DFT results

Within r2SCAN meta-GGA, monoclinic sodium neptunium hafnium sulfide (Na2Np2HfS6) (C2/m) is found to have a dNN(Hf–S) of 2.56 angstrom, a dNN(Np–S) of 2.78 angstrom and a dNN(Na–S) of 2.88 angstrom.

Within r2SCAN+rVV10, Au2NpBr6 (C2/c) is found to have a dNN(Au–Br) of 2.43 angstrom and a dNN(Np–Br) of 2.65 angstrom.

Within r2SCAN+rVV10, rhombohedral Ba-Zr-Bi compound BaZrBi2 (R-3m) is found to have a dNN(Zr–Bi) of 3.04 angstrom and a dNN(Ba–Bi) of 3.48 angstrom.

rhombohedral silver lead phosphide (Ag4PbP10) (R3m) was studied in r2SCAN meta-GGA, where its minimum P–P interatomic distance equals 2.18 angstrom, its dNN(Ag–P) equals 2.44 angstrom and its dNN(Pb–P) equals 2.87 angstrom.